DFT results

tetragonal Pt₃Sc₂Ca (#123) was studied in r2SCAN, intrinsic part, bands filled at 300 K, where its collinear spin Hall conductivity from r2SCAN with spins parallel to the spin current equals 242 ħ/e S/cm and its intrinsic spin Hall conductivity calculated with r²SCAN equals 263 ħ/e S/cm.

Within r2SCAN, the (130) face of orthorhombic InHf₃O (#63) is found to have a workfunction of 3.88 eV.

Within r2SCAN, the (102) surface of TiV2Mo3B4 (Amm2) is found to have a surface energy of 3.53 J m-2.

tetragonal ZnHgTe₂ (#115) was studied in HSE06, where its computed energy band gap equals 0.97 eV.

rhombohedral PtLa₂ (#166) was studied in r2SCAN, where its magnetic moment equals 0.00 Bohr magnetons per atom.

monoclinic SbCl₂F (#14) was studied in HSE06, where its computed smallest valence-to-conduction band separation at the same k-point equals 4.87 eV.

hexagonal InY₂ (#194) was studied in r2SCAN, from the optical spectrum, where its plasma frequency of the Drude term equals 2.67 eV.

Within r2SCAN, orthorhombic Al₄SiC₄ (#62) is found to have a phononic thermal conductivity κ_ph parallel to the crystallographic a axis at 300 K from the BTE at the r2SCAN level of 18.28 W m⁻¹ K⁻¹, a b-axis κ_l at T = 300 K obtained by solving the BTE with the r²SCAN functional of 20.40 W m⁻¹ K⁻¹, a c-axis lattice thermal conductivity at 300 K from the Boltzmann transport equation with r2SCAN of 16.13 W m⁻¹ K⁻¹, a κ-weighted median phonon MFP (r2SCAN, BTE, 300 K) of 73.1 nm, a r2SCAN-BTE orientationally averaged lattice thermal conductivity at 300 K in the isotopically pure limit of 18.39 W m⁻¹ K⁻¹ and a proportion of heat-carrying phonon scattering due to four-phonon interactions in an r2SCAN BTE calculation at 300 K of 4.8 %.